Within LAK on r²SCAN geometries, heavily doped β-Ga$_2$O$_3$ (C2/m) in which V occupies 1.67% of the Ga positions (N_V = 6.3×10²⁰ cm⁻³) (periodic array of neutral dopants, site beside 6 O, at the undoped r2SCAN lattice, no spin-orbit coupling) (remark: not checked against measurements) is found to have a mean energy of the lowest majority-spin V d level in the conduction band (above the valence band edge) of 3.60 eV, a bottom of the lowest majority-spin V d level in the conduction band (above the valence band edge) of 3.60 eV, a top of the lowest majority-spin V d level in the conduction band (above the valence band edge) of 3.61 eV, a filling of the lowest majority-spin V d level in the conduction band of 0.0 % and a share on V of the lowest majority-spin V d level in the conduction band of 88 %.